Formula & System & Theory & Remark & Core-level Hf 4f7/2 binding-energy shift (relative to the substrate's own line) [eV] \\
\hline
bare, unpassivated (-111) surface of the monoclinic polymorph of HfO2 & surface Hf atom (bonded to 6 O, and to N of the adsorbate; 1.4 Å below the adsorbate-free surface's top heavy atom; one of 2 alike) beside intact adsorbed benzotriazole, surface coverage 0.76 nm⁻² & PBEsol ΔSCF on r2SCAN+rVV10 geometries & its lab check passed, but had no case like this; at best metastable, as a reacted form is lower; less sure for a transition metal in a compound & 0.11 \\